Simulation summary

Calculations on GeBi2Se2Te2 (space group R-3m, #166) with PET-OMat-S (machine-learned potential) yield an elastic stiffness c44 of 23.56 GPa. With PBEsol, we obtain for a freestanding sheet of NbWMoS6 (space group Cm, #8) (2-layer slab) a work function of 6.00 eV. With PBE, we obtain for Ga2AlAsSb2 (space group Imm2, #44) a Debye temperature from elastic wave velocities of 277.8 K. Calculations on a sheet of Sc4SSe3Te2 with PBE yield a calculated widest DOS gap near the Fermi level EF of 0.477 eV and a calculated E_LUMO − E_HOMO of 0.477 eV. With PBE, we obtain for CoPdGeSi(110) (space group P4mm, #99) (t_film = 9.3 Å) an electronic DOS in a window of about ±0.2 eV centered on the Fermi energy of 0.655 states/eV per atom. Calculations on Hf2GeSi3N8 (space group Cm, #8) with PET-MAD-S 1.6 (machine-learned potential) (remark: doubtful: the cell and its end members may not have kept one structure) yield a ΔE_mix vs. Imm2 Ge3Si3N8 and Imm2 Hf3Si3N8 of 80.17 meV per atom. Calculations on Si2CGe(11-20) (space group R3m, #160) (t_film = 5.2 Å) with MACE-MPA-0 (machine-learned potential) yield a surface energy per unit area of 0.86 J m⁻². With PBE+D3(BJ), we obtain for a Si_C center in a sheet of C (substitution level 1/32) a calculated E_LUMO − E_HOMO of 0.110 eV.